DFT results

When an O vacancy in the interfacial region of orthorhombic HfO2(100) on amorphous SiO2 (0.7 Å into the orthorhombic HfO2 from interface 1, total charge 0, reaction: among the atoms of the O vacancy + H2, a step that breaks O-Si and forms Hf-O and Hf-H) is calculated with RPBE (remark: one path at one site in one model; a more direct path may be much lower; a doubtful saddle; no saddle lies above both ends; not checked against measurements), the energy of the transition state relative to the final state is 1.05 eV.

We ran r²SCAN+rVV10 on AlN(10-10), with one NH2 on each top Al and one H on each top N, after adsorbing 1.1 HCl per nm² (0.93 nm² cell) and found that its valence band maximum of the slab's upper half relative to vacuum is -5.79 eV and its E_LUMO − E_vac for the upper half of the slab is -1.69 eV.

We ran a collision-limit estimate on ωB97M(2)//PBE0-D3(BJ) with Lindemann falloff on the gas-phase reaction Al(iPr-amd)(CH3)2 → Al(CH3CH(CH3)NC(CH3)NCHCH3)(CH3)2 + CH3 (iPr-amd: N,N'-diisopropylacetamidinate) (remark: not checked against measurements) and found that its log10 of the upper limit to the rate constant in s⁻¹ at 300 °C in 100 Pa of N2 is -10.6.

When ZrAu3 in Pmmn, #59 (axes labelled so that a is shorter than b) is calculated with r²SCAN + spin-orbit coupling + Boltzmann transport (remark: the same calculation in r2SCAN missed its lab check), the a-axis phonon-limited resistivity at 373 K is 50.5 μΩ·cm, the electrical resistivity due to phonon scattering at 373 K, current along b is 32.3 μΩ·cm, the c-axis phonon-limited resistivity at 373 K is 63.0 μΩ·cm and the average electrical resistivity over crystal directions at 373 K, phonon scattering only is 45.0 μΩ·cm.

We ran PBEsol (partly with r²SCAN force constants) + T-matrix and Boltzmann transport on interstitial F in ZnInGaO4 in R3m (ordered model, charge -1, no free-carrier scattering, averaged over directions) (remark: the same calculation in r2SCAN missed its lab check on dopants that give free carriers; the defect's scattering is probably a little low; the real, disordered material conducts heat much less well) and found that its critical defect density nc for a 10% loss of lattice thermal conductivity (LTC) at 300 K is 6.1e+19 cm^-3.

When the reaction O-[C4H12NSi]* + HfCl4 → O-HfCl3* + [C4H12NSi]Cl at a full inhibitor layer of bis(dimethylamino)dimethylsilane (bound by SiMe2(NMe2)2 + H* → SiC4H12N* + C2H7N; 1.8 per nm²), less one molecule per cell, on amorphous Al2O3 surface bearing 7.2 OH groups per nm² (slab cell with a surface area of 1.11 nm²) is calculated with optB88-vdW//r²SCAN+rVV10 (remark: not checked against measurements; an unconfirmed saddle; one patch of a glass that a learned potential made; the slab has a lower form), the energy of the transition state with respect to the separated reactants is -0.08 eV and the energy barrier with respect to the adsorbed state is 2.42 eV.

When the reaction RuO4 → RuO4 (which only trades O with the surface, and is left with no bond to it) on amorphous SiO2 with 4.1 Si-CH3 per nm² (1.45 nm² cell) is calculated with HSE06-D3(BJ)//r²SCAN+rVV10 (remark: r2SCAN+rVV10 missed its lab check on barriers; a lower path may exist; may include the release of crowding strain; one patch of a glass that a learned potential made; the saddle may be that of another motion; the slab may have a lower form), the energy of the transition state with respect to the separated reactants is 2.06 eV.

When Sc3OsC4 in C2/m, #12 (r²SCAN geometry, b < c < a setting) is calculated with hybrid DFT (HSE06), the resistivity-mean free path product ρλ in the constant-λ approximation (from the orientationally averaged conductivity) is 27.7 ×10⁻¹⁶ Ω m².

We ran DFT (r2SCAN) on InGaZnO4 (R3m) with Al on 4% of the Zn sites (4.9×10²⁰ cm⁻³) (crystal with Ga and Zn in separate layers, periodic array of neutral dopants, at the undoped r2SCAN lattice, no spin-orbit coupling) (remark: the same calculation in HSE06 missed its lab check) and found that its computed band-gap change ΔEg for jellium electron doping of the pure host to the same carrier concentration is -0.001 eV, its shift of the absorption edge to higher energy in the dopant-free host with the same number of extra electrons in jellium is 0.795 eV, its optical mass of the pristine host at the same free-electron density with compensating jellium is 0.354 m₀ and its unscreened free-carrier plasma energy of the undoped crystal with as many electrons and a uniform neutralising background is 1.38 eV.

When an ordered monolayer of the thiol C6H5F9S (R-SH → RS* + H*, R = 1H,1H,2H,2H-perfluorohexyl, H* on a surface anion) on clean (001) surface of monoclinic WO3 (packing density 3.69 molecules/nm², 2 per supercell) is calculated with r²SCAN+rVV10 on rev-vdW-DF2 geometries (remark: this kind of calculation missed its lab check; such changes were mostly too negative; protons moved, so the layer isn't quite the equation's product), the work function shift ΔΦ on coating (vacuum-level step, excluding band bending) is -0.58 eV.

When Sm-substituted polar orthorhombic Hf0.5Zr0.5O2 with Sm on 6.25% of cation sites and 1.56% of the O sites vacant to compensate it (σ = 0, Hf15Zr15Sm2O63 SQS (one configuration), monodomain, direction 1 = longest axis, direction 3 = +P defined from the fluorite structure) is calculated with DFT (LDA) (remark: not checked against measurements), the 33 component of the piezoelectric stress tensor e is -1.67 C/m2, the 31 component of the piezoelectric stress tensor e is -1.02 C/m2, the 32 component of the piezoelectric stress tensor e is -1.55 C/m2, the 15 component of the piezoelectric stress tensor e is -0.13 C/m2 and the 24 component of the piezoelectric stress tensor e is 0.72 C/m2.

When Ru hopping between interstitial positions in zirconium mononitride in Fm-3m, #225 is calculated with PBEsol on r²SCAN geometries (remark: not checked against measurements), the migration barrier in all three dimensions is 0.27 eV and the highest saddle-point energy along the Ru diffusion path relative to bulk Ru is 9.01 eV.